Calculated properties

| Compound | Case | Method | Remark | Result |
|---|---|---|---|---|
| reaction PhEt* + O* → cyclo[C(CH2CH2)CHCHCHCHCH]* + OH* on Ru(10-15) | PhEt: ethylbenzene | rev-vdW-DF2 | - | C-H distance in the transition state (breaking bond) 1.44 Å; H-O distance in the transition state (forming bond) 1.23 Å; magnitude of the transition state's imaginary frequency (rigid slab) 1353 cm-1; net Bader charge on the adsorbate in the transition state -1.01 e; zero-point correction to the forward barrier -0.12 eV |
| CH2OH* dissociation into CHOH* and H* on the Si-terminated C49-TiSi2(021) surface (a < c < b) | - | rev-vdW-DF2 | - | C-H distance in the transition state (breaking bond) 1.60 Å; magnitude of the transition state's imaginary frequency (rigid slab) 1002 cm-1; net Bader charge on the adsorbate in the transition state -1.16 e; zero-point correction to the forward barrier -0.18 eV |
| surface reaction C2H2* → CHC* + H* on the Ni-terminated δ-Ni2Si(100) surface (axes b < a < c) | - | rev-vdW-DF2 | - | C-H distance in the transition state (breaking bond) 1.88 Å; magnitude of the transition state's imaginary frequency (rigid slab) 562 cm-1; net Bader charge on the adsorbate in the transition state -1.08 e; zero-point correction to the forward barrier -0.17 eV |
| surface reaction CH2CHC* + O* ⟶ CHCHC* + OH* on the Co(0001) slab | - | rev-vdW-DF2 | - | C-H distance in the transition state (breaking bond) 1.48 Å; H-O distance in the transition state (forming bond) 1.27 Å; magnitude of the transition state's imaginary frequency (rigid slab) 1578 cm-1; net Bader charge on the adsorbate in the transition state -1.52 e; zero-point correction to the forward barrier -0.13 eV |
| reaction Rh(cod)* → Rh(cyclo[CH2CH2CHCHCH2CHCHCH])* + H* on Rh(211) | cod: 1,5-cyclooctadiene | rev-vdW-DF2 | - | C-H distance in the transition state (breaking bond) 1.41 Å; magnitude of the transition state's imaginary frequency (rigid slab) 341 cm-1; net Bader charge on the adsorbate in the transition state 0.05 e; zero-point correction to the forward barrier -0.17 eV |
| the reaction CH3CHCH2* → CH2CHCH2* + H* on Al/Co-terminated CoAl(110) | - | rev-vdW-DF2 | - | C-H distance in the transition state (breaking bond) 1.46 Å; magnitude of the transition state's imaginary frequency (rigid slab) 843 cm-1; net Bader charge on the adsorbate in the transition state -0.53 e; zero-point correction to the forward barrier -0.11 eV |
| dissociation of adsorbed CH3CHCHC into CH2CHCHC* and H* on Al-terminated RuAl(100) | - | rev-vdW-DF2 | the barrier may be too low, as DFT didn't follow the whole path | C-H distance in the transition state (breaking bond) 1.98 Å; magnitude of the transition state's imaginary frequency (rigid slab) 335 cm-1; net Bader charge on the adsorbate in the transition state -2.27 e; zero-point correction to the forward barrier -0.16 eV |
| the reaction CHNH2* → CNH2* + H* on Si-terminated TiSi(210) (axes b < c < a) | - | rev-vdW-DF2 | - | C-H distance in the transition state (breaking bond) 1.69 Å; magnitude of the transition state's imaginary frequency (rigid slab) 963 cm-1; net Bader charge on the adsorbate in the transition state -1.34 e; zero-point correction to the forward barrier -0.15 eV |
| reaction Cu(cod)* → Cu(cyclo[CCH2CH2CHCHCH2CH2CH])* + H* on Al-terminated θ-CuAl2(001) | cod: 1,5-cyclooctadiene | rev-vdW-DF2 | - | C-H distance in the transition state (breaking bond) 1.87 Å; magnitude of the transition state's imaginary frequency (rigid slab) 707 cm-1; net Bader charge on the adsorbate in the transition state -2.29 e; zero-point correction to the forward barrier -0.17 eV |
| surface reaction CH3CHC(O)CHCHCHCH* + O* ⟶ CH3CHC(O)CHCHCHC* + OH* on the Ir(111) slab | - | rev-vdW-DF2 | - | C-H distance in the transition state (breaking bond) 1.39 Å; H-O distance in the transition state (forming bond) 1.25 Å; magnitude of the transition state's imaginary frequency (rigid slab) 1589 cm-1; net Bader charge on the adsorbate in the transition state -1.23 e; zero-point correction to the forward barrier -0.16 eV |
| reaction Pt(MeCp)(CH3)3* → Pt(MeCp)(CH2)(CH3)2* + H* on Si-terminated PtSi(011) (axes b < a < c) | - | rev-vdW-DF2 | - | C-H distance in the transition state (breaking bond) 1.52 Å; magnitude of the transition state's imaginary frequency (rigid slab) 1334 cm-1; net Bader charge on the adsorbate in the transition state -0.36 e; zero-point correction to the forward barrier -0.16 eV |
| reaction Ni(tmeda)* → Ni(CH3N(CH2)CH2CH2N(CH3)CH3)* + H* on Ni/Si-terminated NiSi(111) | tmeda: tetramethylethylenediamine | rev-vdW-DF2 | - | C-H distance in the transition state (breaking bond) 1.95 Å; magnitude of the transition state's imaginary frequency (rigid slab) 234 cm-1; net Bader charge on the adsorbate in the transition state -0.21 e; zero-point correction to the forward barrier -0.21 eV |